Calculated properties

[hybrid DFT (HSE06)] BaAl2Ti2O8 in P-3, (10-11) surface, 4.1 Å film: calculated smallest direct gap = 5.549 eV
[DFT (PBEsol)] Ir₂CoZn intermetallic in P4mm, tetragonal, (110) surface plane, film thickness 7.6 Å: work function = 5.16 eV
[r2SCAN+D3(BJ)-ATM] Cu₂Ge₃O₈ in C2/m, monoclinic, (110) surface plane, film thickness 9.7 Å (remark: not the ground state): net magnetic moment = 0.15 μB per atom
[DFT (r2SCAN)] stannite-type Cu₂CdSnTe₄, point defect Al_Cd, substituted fraction x = 1/4: calculated widest gap near the Fermi level = 0.310 eV, calculated gap between filled and empty levels = 0.000 eV
[PBEsol+DMFT] WCo4Al in P-3m1, (10-10) surface, 12.0 Å film: largest lasting moment of a d shell in the paramagnet = 0.753 μB, largest instantaneous moment of a d shell = 1.602 μB, mass enhancement of the quasiparticles = 1.754
[DFT (PBEsol)] strontium cobalt gold nitride (Sr₂CoAuN) in P4/mmm, tetragonal, point defect Ga_Au, substituted fraction x = 1/6: density of states within about 0.4 eV of the Fermi level = 0.466 states/eV per atom
[DFT (r2SCAN)] purple plague (AuAl₂) in Fm3̄m, cubic, point defect Nb_Au, substituted fraction x = 1/8: density of states within about 0.4 eV of the Fermi level = 0.290 states/eV per atom
[DFT (r2SCAN)] Fe5Co3PtNi in P4mm, (110) surface, 7.7 Å film: mean distance to the nearest neighbour = 2.413 Å, distance between the film's outermost nuclei = 6.189 Å, shortest distance between two atoms = 2.302 Å
[r2SCAN+D3(BJ)-ATM] V₃Pd₂ intermetallic in I4/mmm, tetragonal, neutral point defect Oᵢ, 25-atom supercell, elemental reference states: formation energy = -0.53 eV
[r2SCAN+SOC] D022 TaAl3 in I4/mmm, Re substituting for Ta, 1 in 9: substitution energy = 1.03 eV
[vdW-DF-cx] CaScZnGa intermetallic, (110) film, thickness ≈ 7 Å: density of states within about 0.2 eV of the Fermi level = 0.646 states/eV per atom
[hybrid DFT (HSE06)] ScZr5Rh6 in Cmmm, (010) surface, 13.8 Å film: density of states within about 0.2 eV of the Fermi level = 0.470 states/eV per atom
[TASK] LiUN2 in I41/amd, (001) surface, 11.0 Å film: net magnetic moment = 0.25 μB per atom
[SG4] Sr₂Ca₆RhAg intermetallic in Fm3̄m, cubic: density of states within about 0.4 eV of the Fermi level = 0.782 states/eV per atom
[DFT (r2SCAN)] rock-salt SnTe in Fm-3m (remark: doubtful: the gap is so narrow that the bands may be crossed or inverted): calculated band gap = 0.13 eV [measured: band gap 0.18 eV]
[WC] Ba₂MgS₂I₂ in I4/mmm, tetragonal, (100) surface plane, film thickness 7.4 Å: calculated band gap = 1.78 eV
[r2SCAN+D3(BJ)-ATM] NbSn₂ intermetallic in I4/mmm, tetragonal, (001) surface plane, film thickness 13.9 Å: surface energy = 1.25 J/m²
[PBEsol+D3(BJ)] indium tribromide in C2/m, monoclinic, sheet, 3-layer: calculated band gap = 2.72 eV
[DFT (PBEsol)] Mg₂Pb₃S₃Se₂ in R3̄m, rhombohedral: bulk modulus = 63 GPa
[DFT (LDA)] CrRu₃ intermetallic in P6₃/mmc, hexagonal, (0001) surface plane, film thickness 8.4 Å: density of states within about 0.2 eV of the Fermi level = 1.105 states/eV per atom
[PET-OMat-S (machine-learned potential)] NaGeSb in P63mc: formation energy = -0.19 eV per atom
[hybrid DFT (HSE06)] Ti5Mo3C2N2 in C2, B substituting for C (next to 3 Mo and 3 Ti), 1 in 6: substitution energy = 0.59 eV
[LAK] CaLaAl2Si2 in P-3m1, neutral Ca interstitial, 24-atom cell, from the pure elements (remark: doubtful: it includes the strain energy of another functional's geometry): formation energy = 2.72 eV
[MACE-MPA-0 (machine-learned potential)] Mg2Sc3Ni3 in P63/mcm, Au substituting for Ni, 1 in 12: substitution energy = -0.73 eV
[DFT (r2SCAN)] BaMgS2O8 in R-3, neutral Mg vacancy, 48-atom cell, from the pure elements: formation energy = 11.35 eV
[DFT (PBEsol)] Cu2SiTe3 in Cm: density of states within about 0.4 eV of the Fermi level = 0.184 states/eV per atom, shear modulus (Hill average) = 25.94 GPa, Young's modulus (Hill average) = 68.27 GPa, Poisson's ratio (Hill average) = 0.316, longitudinal speed of sound in a polycrystal = 4.056 km/s, transverse speed of sound in a polycrystal = 2.104 km/s
[HISS+SOC] Ba2SrB2O6 in C2/m, (100) surface, 8.5 Å film: electron affinity = 0.74 eV
[DFT (r2SCAN)] Zr₂Sn intermetallic in I4/mcm, tetragonal: volume = 22.9 Å³ per atom
[rev-vdW-DF2] Pt₃Sn₂SeS₉ in Cm, monoclinic, sheet, 1-layer (remark: doubtful): electron affinity = 5.04 eV
[DFT (r2SCAN)] Co₄NiCu intermetallic in P6̄, hexagonal, point defect Pd_Cu, substituted fraction x = 1/6: density of states within about 0.4 eV of the Fermi level = 0.809 states/eV per atom, spin polarisation near the Fermi level = -65.06 %, largest spin moment on one atom = 1.921 μB
[HISS] SnGe7C2 in I-4m2, (100) surface, 3.7 Å film (remark: doubtful): density of states within about 0.2 eV of the Fermi level = 0.198 states/eV per atom
[hybrid DFT (HSE06)] Sr2YSbO6 in R-3, (11-20) surface, 8.8 Å film: surface energy = 1.20 J/m²